Fe (space group Im-3m, cubic), bcc starting configuration / DFT-PBEsol / elastic constant C12: 178.6 GPa / elastic constant C44: 124.4 GPa / largest spin moment on one atom: 2.196 μB [experiment: C12 = 136 GPa (bcc, single crystal, 298 K), C44 = 117.83 GPa (α, single crystal, 300 K, adiabatic), ordered moment = 2.175 μB (α, for Fe, 300 K, spin moment)]